When CoIrMn2 (space group C2/m) (external pressure of 7.5 GPa) is calculated with WC (remark: not the ground state), the net magnetization is 0.00 μB per atom.

We ran PBEsol on MnCd2SeTe2 (space group Imm2) (-2% (001) biaxial strain) and found that its net magnetization is 0.83 μB per atom.

When MnCoPd3Ni3 (space group Pmm2) is calculated with PBE, the net magnetization is 1.09 μB per atom.

We ran PBE on Sr2CoMnO5 (space group P4/mmm) (-1.2% uniaxial strain along [001]) and found that its net magnetization is 0.63 μB per atom.

We ran PBE on CaCl2-type VO2 and found that its net magnetization is 0.33 μB per atom.

When NiMn3N (space group Pm-3m) (under uniaxial strain of -0.75% in the [001] direction) is calculated with PBE, the net magnetization is 1.45 μB per atom.

We ran PBE on Ni2Pt5CoFe2 (space group P4mm) and found that its net magnetization is 1.08 μB per atom.

We ran LDA+U on Bi2Cr2BaO (space group P4/mmm) and found that its net magnetization is 1.08 μB per atom.

We ran LDA on IrCo (space group R-3m) (+0.8% uniaxial strain along [11-20]) (remark: not the ground state) and found that its net magnetization is 0.70 μB per atom.

We ran PBEsol on Sr2NiCoO6 (space group P4/mmm) (-3.6% biaxial strain in the (100) plane) and found that its net magnetization is 0.34 μB per atom.

When Ni16Mn6As7 (space group Fm-3m) is calculated with PBE, the net magnetization is 0.86 μB per atom.

We ran LDA on a sheet of VS2 (uniaxially strained in-plane by +3%, normal to a shortest lattice vector, remaining dimensions unchanged) and found that its net magnetization is 0.23 μB per atom.

When FeLi3N2 (space group Ibam) (sheared by +3.6% between the [001] and [100] axes) is calculated with RPBE, the net magnetization is 0.17 μB per atom.

When FeMnC2O6 (space group R-3) (+3% equibiaxial strain in (0001), other strain components zero) is calculated with PBE, the net magnetization is 0.10 μB per atom.

We ran LDA on Sn3VS8 (space group P2/m) (under uniaxial strain of -1.5% in the [100] direction) and found that its net magnetization is 0.06 μB per atom.

We ran r²SCAN on Re2O4Cl5 (space group P1) (+1.5% equibiaxial strain in (001), other strain components zero) and found that its net magnetization is 0.09 μB per atom.